Calculated properties

| crystal | symmetry | case | theory | remark | result | experiment |
|---|---|---|---|---|---|---|
| VFe5C2 | P21 | - | r2SCAN meta-GGA | doubtful | magnetization M 1.36 Bohr magnetons per atom | - |
| orthorhombic VW3C4 | No. 42 | - | PET-OMat-S (machine-learned potential) | - | formation energy -0.21 eV/atom | - |
| trigonal Mo3VSeTe7 | No. 156 | substitutional bromine on the tellurium site (Br_Te) (site 6 of 7), 1 in 21 | r2SCAN+rVV10 | - | calculated energy separation between the highest filled and lowest empty states 0.000 eV | - |
| trigonal Hf2PdNi3Al2(11-20) surface | No. 156 | 10.2 Å film | DFT-LDA | doubtful: it includes the strain energy of another functional's geometry | surface energy 2.28 J m⁻² | - |
| monoclinic CuTi2Si2 | No. 12 | - | GGA-PBEsol | - | average volume per atom 14.0 Å³/atom | - |
| A15 V3Ir | - | substitutional tin on the iridium site (Sn_Ir), 1 in 8 | HSE12s | - | average DOS within approximately ±0.4 eV of the Fermi level 0.547 states/eV per atom | - |
| orthorhombic Cd3HgSSe3 | No. 38 | - | Stillinger-Weber (force field) | - | average volume per atom 27.0 Å³/atom | - |
| chalcopyrite ZnSnN2(110) surface | No. 122 | 5.0 Å film | AM05 | doubtful: it includes the strain energy of another functional's geometry | surface energy 1.71 J m⁻² | - |
| orthorhombic CsAlH2(100) surface | No. 63 | 5.9 Å film | HSE06 hybrid DFT | - | surface energy 0.26 J m⁻² | - |
| RbTl2NbSe4 | I-42m | - | PET-OMat-S (machine-learned potential) | - | average volume per atom 34.5 Å³/atom | - |
| orthorhombic Si2N2O | No. 36 | substitutional selenium on the oxygen site (SeO), 1 in 12 | HSE06 hybrid DFT | - | energy of substitution 4.84 eV | - |
| tetragonal Co3Al2Si(110) surface | No. 123 | 3.9 Å film | HSE06 hybrid DFT | - | magnetization M 0.68 Bohr magnetons per atom | - |
| Mo2C | Pnnm | (010) surface, 10.4 Å film | r2SCAN meta-GGA | - | electron work function 3.74 eV | Mo2C (phase not stated): work function = 4.74 eV |
| KGaCr2O8 | C2/m | neutral Cr vacancy, 36-atom cell | r2SCAN+rVV10 | - | total magnetic moment per cell 2 Bohr magnetons; maximum site-projected spin moment 0.845 Bohr magnetons | - |
| rhombohedral YLuO3(11-20) surface | No. 161 | 8.5 Å film | GGA-PBEsol | - | ionization potential 5.61 eV | - |
| cubic HfMnIrRh | No. 216 | - | PBEsol+SOC | - | magnetization M 1.19 Bohr magnetons per atom | - |
| cubic MgZrPdZn(110) surface | No. 216 | 9.2 Å film | r2SCAN+SOC | - | average DOS within approximately ±0.2 eV of the Fermi level 0.612 states/eV per atom | - |
| tetragonal Y2Sc4Sn3O2(101) surface | No. 139 | 8.5 Å film | r2SCAN+D3(BJ) | - | surface energy 1.40 J m⁻² | - |
| rhombohedral Co3NiAs3S5 | No. 146 | neutral sulfur vacancy (VS) (site 2 of 3), 24-atom cell | r2SCAN meta-GGA | - | average DOS within approximately ±0.4 eV of the Fermi level 0.432 states/eV per atom | - |
| rhombohedral Ir2Cu3(10-11) surface | No. 166 | 6.9 Å film | DFT-LDA | - | average DOS within approximately ±0.2 eV of the Fermi level 0.737 states/eV per atom | - |
| monoclinic ScCr2Te4(010) surface | No. 12 | 9.9 Å film | r2SCAN meta-GGA | - | magnetization M 1.00 Bohr magnetons per atom | - |
| tetragonal PtPdAgAl | No. 99 | neutral platinum antisite on the aluminum site (PtAl), 32-atom cell | r2SCAN meta-GGA | - | average DOS within approximately ±0.4 eV of the Fermi level 0.275 states/eV per atom | - |
| orthorhombic Na2Ca2C3O9 | No. 38 | substitutional boron on the carbon site (BC) (site 1 of 2), 1 in 6 | DFT-LDA | doubtful: it includes the strain energy of another functional's geometry | energy of substitution -0.20 eV | - |
| Cd8S3Se3Te2 | Pm | - | HSE06 hybrid DFT | - | calculated largest gap near E_F 1.278 eV; calculated energy separation between the highest filled and lowest empty states 1.278 eV | - |